{"formula": "the gas-phase reaction [Al(OtBu)3]2 → 2 Al(OtBu)3", "xc": "r²SCAN-D4//PBE0-D3(BJ)", "remark": "not checked against measurements", "dissociation enthalpy at 298 K [kJ/mol]": 278.2}
{"formula": "the gas-phase reaction [Y(iPr)3]2 → 2 Y(iPr)3", "xc": "ωB97M-V//PBE0-D3(BJ)", "remark": "not checked against measurements", "dissociation enthalpy at 298 K [kJ/mol]": 218.6, "Gibbs energy of reaction at 298 K and 1 bar [kJ/mol]": 151, "Gibbs energy of reaction at 500 K and 1 bar [kJ/mol]": 106, "Gibbs energy of reaction at 700 K and 1 bar [kJ/mol]": 63}
{"formula": "gas-phase reaction Mo2O2F8 → 2 MoOF4", "xc": "ωB97M-V//PBE0-D3(BJ)", "remark": "not checked against measurements", "dissociation enthalpy at 298 K [kJ/mol]": 57.0}
{"formula": "gas-phase reaction Ru3(CO)12 → 3 Ru(CO)4", "xc": "r²SCAN-D4//PBE0-D3(BJ)", "remark": "not checked against measurements", "dissociation enthalpy at 298 K [kJ/mol]": 378.1}
{"formula": "gas-phase reaction [Cd(OMe)2]2 → 2 Cd(OMe)2", "xc": "CCSD(T)//PBE0-D3(BJ)", "remark": "not checked against measurements", "dissociation enthalpy at 298 K [kJ/mol]": 154.5}
{"formula": "the gas-phase reaction [Ge(NEt2)2]2 → 2 Ge(NEt2)2", "xc": "r²SCAN-D4//PBE0-D3(BJ)", "remark": "not checked against measurements", "dissociation enthalpy at 298 K [kJ/mol]": 63.4}
{"formula": "gas-phase reaction [BHCl2]2 → 2 BHCl2", "xc": "ωB97M(2)//PBE0-D3(BJ)", "remark": "not checked against measurements", "dissociation enthalpy at 298 K [kJ/mol]": 7.5}
{"formula": "the gas-phase reaction [TaH5]2 → 2 TaH5", "xc": "ωB97M(2)//PBE0-D3(BJ)", "remark": "not checked against measurements", "dissociation enthalpy at 298 K [kJ/mol]": 315.6}
{"formula": "gas-phase reaction [GaF3]2 → 2 GaF3", "xc": "ωB97M-V//PBE0-D3(BJ)", "dissociation enthalpy at 298 K [kJ/mol]": 168.2, "Gibbs energy of reaction at 298 K and 1 bar [kJ/mol]": 119, "Gibbs energy of reaction at 500 K and 1 bar [kJ/mol]": 84, "Gibbs energy of reaction at 700 K and 1 bar [kJ/mol]": 50}
{"formula": "gas-phase reaction [Mg(SiMe3)2]2 → 2 Mg(SiMe3)2", "xc": "r²SCAN-D4//PBE0-D3(BJ)", "remark": "not checked against measurements", "dissociation enthalpy at 298 K [kJ/mol]": 87.4}
{"formula": "gas-phase reaction [Cu(NEt2)]2 → 2 Cu(NEt2)", "xc": "PBE0-D3(BJ)", "remark": "not checked against measurements", "dissociation enthalpy at 298 K [kJ/mol]": 239.6, "reaction entropy at 298 K and 1 bar [J/(mol K)]": 193}
{"formula": "the gas-phase reaction [In(nPr)3]2 → 2 In(nPr)3", "xc": "ωB97M(2)//PBE0-D3(BJ)", "remark": "the dimer is a loose pair", "dissociation enthalpy at 298 K [kJ/mol]": 32.6}
{"formula": "gas-phase reaction Mo2O4I4 → 2 MoO2I2", "xc": "rev-vdW-DF2//PBE0-D3(BJ)", "remark": "not checked against measurements", "dissociation enthalpy at 298 K [kJ/mol]": 18.7}
{"formula": "gas-phase reaction [In(OMe)3]2 → 2 In(OMe)3", "xc": "ωB97M-V//PBE0-D3(BJ)", "remark": "not checked against measurements", "dissociation enthalpy at 298 K [kJ/mol]": 230.1, "Gibbs energy of reaction at 298 K and 1 bar [kJ/mol]": 173, "Gibbs energy of reaction at 500 K and 1 bar [kJ/mol]": 133, "Gibbs energy of reaction at 700 K and 1 bar [kJ/mol]": 96}
{"formula": "gas-phase reaction [Zr(vinyl)4]2 → 2 Zr(vinyl)4", "xc": "PBE0-D3(BJ)", "remark": "not checked against measurements", "dissociation enthalpy at 298 K [kJ/mol]": 70.6, "reaction entropy at 298 K and 1 bar [J/(mol K)]": 224}
{"formula": "gas-phase reaction [AlHMe2]2 → 2 AlHMe2", "xc": "ωB97M-V//PBE0-D3(BJ)", "remark": "not checked against measurements", "dissociation enthalpy at 298 K [kJ/mol]": 139.5, "Gibbs energy of reaction at 298 K and 1 bar [kJ/mol]": 83, "Gibbs energy of reaction at 500 K and 1 bar [kJ/mol]": 45, "Gibbs energy of reaction at 700 K and 1 bar [kJ/mol]": 7}
{"formula": "the gas-phase reaction [InCl3]2 → 2 InCl3", "xc": "r²SCAN-D4//PBE0-D3(BJ)", "dissociation enthalpy at 298 K [kJ/mol]": 126.0}
{"formula": "the gas-phase reaction [AlMe2(SMe)]2 → 2 AlMe2(SMe)", "xc": "r²SCAN-D4//PBE0-D3(BJ)", "remark": "not checked against measurements", "dissociation enthalpy at 298 K [kJ/mol]": 182.6}
{"formula": "gas-phase reaction [GaH2(NEt2)]2 → 2 GaH2(NEt2)", "xc": "CCSD(T)//PBE0-D3(BJ)", "remark": "not checked against measurements", "dissociation enthalpy at 298 K [kJ/mol]": 200.6}
{"formula": "gas-phase reaction [Al(NHtBu)3]2 → 2 Al(NHtBu)3", "xc": "PBE0-D3(BJ)", "remark": "not checked against measurements", "dissociation enthalpy at 298 K [kJ/mol]": 238.4, "reaction entropy at 298 K and 1 bar [J/(mol K)]": 242}
{"formula": "gas-phase reaction [BFCl2]2 → 2 BFCl2", "xc": "ωB97M-V//PBE0-D3(BJ) in PySCF", "remark": "not checked against measurements; the dimer is a loose pair", "dissociation enthalpy at 298 K [kJ/mol]": 6.9}
{"formula": "the gas-phase reaction [ZnCl(NH2)]2 → 2 ZnCl(NH2)", "xc": "ωB97M-V//PBE0-D3(BJ)", "remark": "not checked against measurements", "dissociation enthalpy at 298 K [kJ/mol]": 162.1, "Gibbs energy of reaction at 298 K and 1 bar [kJ/mol]": 107, "Gibbs energy of reaction at 500 K and 1 bar [kJ/mol]": 67, "Gibbs energy of reaction at 700 K and 1 bar [kJ/mol]": 28}
{"formula": "gas-phase reaction [ZnCl(NEt2)]2 → 2 ZnCl(NEt2)", "xc": "PBE0-D3(BJ)", "remark": "not checked against measurements", "dissociation enthalpy at 298 K [kJ/mol]": 165.4, "reaction entropy at 298 K and 1 bar [J/(mol K)]": 198}
{"formula": "gas-phase reaction [GaCl2(NEtMe)]2 → 2 GaCl2(NEtMe)", "xc": "r²SCAN-D4//PBE0-D3(BJ)", "remark": "not checked against measurements", "dissociation enthalpy at 298 K [kJ/mol]": 237.0}